First-principles data

With r2SCAN ΔSCF, we obtain for an O atom (of a hydroxyl; neighbours Ga at 1.85 Å (which has 4 O), Zn at 1.93 Å (4 O); H at 1.014 Å; 1.01 Å from the defect) at interstitial H (charge -1; as a hydroxyl; nearest metals Ga at 2.3 Å, Zn at 2.5 Å, Ga at 2.7 Å, Ga at 2.8 Å and Zn at 3.0 Å) in InGaZnO$_{4}$ (amorphous, low density, 4.75 g/cm³) (remark: a learned potential made the glass; it may ionize in a larger cell; metals trap two of the electrons, and in HSE06 such forms are almost never as stable as charge +1; includes a lasting rearrangement of the glass; without the cell's charged background, about 0.2 eV higher per unit of positive charge) a core-level O 1s binding-energy shift (relative to its element's mean in the defect-free film) of 0.99 eV. With HSE06 ΔSCF on r2SCAN geometries, we obtain for a vacancy of Si next to interstitial H in α-quartz SiO2 in P3221 (charge -1, atom: O with 1 H at 1.07 Å and 1 Si at 1.58 Å, 1.1 Å from the defect) (remark: such values missed their lab check) a core-level O 1s binding-energy shift (relative to the perfect crystal) of -2.47 eV.